Ga2Zr (space group No. 63) / HSE06 / energy of formation: -0.5 eV/atom
lanthanum disilicide (space group No. 186) / optB88-vdW / energy of formation: -0.5 eV/atom; vs measured: LaSi2 (I41/amd): formation enthalpy -183 kJ/mol (298 K)
RuLiAs2O6 (space group No. 146) / PBEsol (remark: not the ground state) / energy of formation: -1.2 eV/atom
SnAu2MgBa (space group No. 119) / TPSS (remark: doubtful: it includes the strain energy of another functional's geometry) / energy of formation: -0.6 eV/atom
Cs2AgBr (space group P4/mmm) / PBEsol / energy of formation: -0.8 eV/atom
Mo6Ta (space group No. 166) / PET-OMat-S (machine-learned potential) / energy of formation: -0.1 eV/atom
A15 V3Ge / r2SCAN+D3(BJ) / energy of formation: -0.4 eV/atom; vs measured: formation enthalpy -141.2 kJ/mol (cubic, 298 K)
NbKRb2O4 (space group No. 121) / SevenNet-l3i5+D3(BJ) (machine-learned potential) / energy of formation: -2.1 eV/atom
Ir2Si (space group P-62m) / LDA (remark: doubtful: it includes the strain energy of another functional's geometry) / energy of formation: -0.3 eV/atom
Zr3SrBa2O9 (space group No. 156) / PBEsol / energy of formation: -3.4 eV/atom
ZnTiZr (space group No. 123) / SevenNet-l3i5 (machine-learned potential) / energy of formation: -0.2 eV/atom
Li3TlKI5 (space group No. 8) / PBEsol / energy of formation: -1.3 eV/atom
palladium(IV) oxide (space group No. 166) / r2SCAN+D3(BJ) / energy of formation: -0.4 eV/atom
SrGeV2O8 (space group P-3) / rSCAN (remark: doubtful: it includes the strain energy of another functional's geometry) / energy of formation: -2.6 eV/atom
Al4PAs3 (space group C2/m) / PET-OMat-S (machine-learned potential) / energy of formation: -0.2 eV/atom
In5NiTi (space group No. 123) / BEEF-vdW / energy of formation: 0.0 eV/atom
Cd3SnTe4 (space group I-42m) / LDA / energy of formation: -0.2 eV/atom
Na2K2SSe (space group No. 99) / PBEsol / energy of formation: -1.1 eV/atom
NbCoNiAl (space group F-43m) / SevenNet-l3i5 (machine-learned potential) / energy of formation: -0.5 eV/atom
CuAu2 (space group No. 129) / PET-MAD-S 1.6 (machine-learned potential) / energy of formation: 0.0 eV/atom
Al2Ga2InN5 (space group No. 160) / SevenNet-l3i5 (machine-learned potential) / energy of formation: -0.7 eV/atom
RuWNbTa (space group No. 99) / SevenNet-0 (machine-learned potential) / energy of formation: -0.3 eV/atom
Mg3Cd3S5Te (space group No. 156) / PBEsol / energy of formation: -1.0 eV/atom
Ir6Hf3InMg2 (space group No. 71) / r2SCAN / energy of formation: -0.8 eV/atom